the reaction CH3CH2CH2CH* → CH3CH2CH2C* + H* on Ru(10-15)
functional: RPBE//rev-vdW-DF2
remark: not checked against measurements
ΔE of reaction with adsorbates at infinite separation: -0.45 eV

the reaction CH3CH2CH2CH2* → CH3CH2CH2CH* + H* on Rh(211)
functional: harmonic transition-state theory on rev-vdW-DF2
remark: this method missed its lab check on barriers
200 °C forward rate constant, log10(k/s⁻¹): 10.6
300 °C forward rate constant, log10(k/s⁻¹): 11.1
400 °C forward rate constant, log10(k/s⁻¹): 11.4
log10(k_rev/s⁻¹) at 300 °C, per site at unit coverages: 8.4

HZO [Cmmm, #65], iron-for-hafnium substitution (Fe(Hf)), in the growth that favours it most, with chemical potentials relative to the elements of -2.59 eV for Fe and -9.21 eV for Hf
functional: r²SCAN with HSE06 band edges
remark: the host itself is unstable; the chemical potentials are unsure; the defect may not keep this charge in a larger cell; not checked against measurements
charge-state +2 formation energy (E_F at the VB maximum): 0.82 eV

silicon, fluorine–gold complex (F(i)–Au(Si)), charge -1, spin 1/2, about Cs symmetry, nucleus: Si with 4 Si at 2.34 to 2.37 Å, 5.93 Å from the atom with the most spin, mean of 2 alike
functional: PBEsol on HSE06 geometries
remark: a mean over unlike nuclei or directions; sensitive to the k-mesh; the isotropic part lacks core polarization
²⁹Si isotropic hf coupling (A_xx + A_yy + A_zz)/3: -22.4 MHz
axial component b of the ²⁹Si hyperfine tensor (A∥ = a + 2b): -2.65 MHz

amorphous InGaZnO4 of low density (5.24 g/cm³), O atom (bonded to 1 In, 1 Ga and 2 Zn; to 1 In, 1 Ga and 1 Zn without the defect; 3.91 Å from the defect) at an O vacancy holding one H (charge +1; as H on metal; the missing O was bonded to 1 In and 2 Zn; nearest metals In at 1.9 Å, Zn at 2.2 Å, Zn at 2.3 Å, Zn at 3.3 Å and In at 4.1 Å)
functional: LAK on r²SCAN geometries
remark: such values missed their lab check; a learned potential made the glass; includes a lasting rearrangement of the glass
NQCC C_Q for ¹⁷O: 3.03 MHz

SiO2(101) (α-cristobalite, single SiOH: 4.9 nm⁻²), O atom (in Cl2HHfO2; bonded to O and Hf; accepting an H bond from O) of the adsorbed product of the step O-HfCl3* + H2O2 → O-HfCl2(OOH)* + HCl (earlier: HfCl4 binds at O-H and loses Cl as HCl), coverage 0.61 per nm²
functional: r²SCAN on r²SCAN+rVV10 geometries
remark: the product may have lower forms; less sure, as electrons probably drifted into a level that the hole pulls down
Bader charge of O with the core hole (hole charge included): -0.26 e
core-hole-induced increase in the adsorbate's Bader electron count (overestimates CT): 0.18

a shorted capacitor of tetragonal (P4mm) BaTiO3 (001) between Ag(001) electrodes, 17 cation planes thick, ending in TiO2, fcc Ag strained to fit the film, abrupt single-domain model
functional: LDA on r²SCAN+rVV10 geometries
remark: the same calculation in HSE06 missed its lab check; sensitive to the k-mesh; sensitive to spin; carriers spilled into the film in r2SCAN+rVV10, so barriers and fields reflect a pinned band edge, not the interface
electron Schottky barrier height with polarization pointing away from the interface: -0.22 eV
E_C − E_F at the interface that the polarisation points towards: -0.28 eV
p-type Schottky barrier with polarisation pointing away from the interface: 1.96 eV
hole barrier Φ_h at the interface with positive bound polarization charge: 2.02 eV

ion-pair production in the gas phase (e + GeClBr → GeCl⁺ + Br⁻ + e)
functional: r²SCAN-D4//ωB97X-D3(BJ)
remark: not checked against measurements
0 K thermochemical threshold energy: 7.71 eV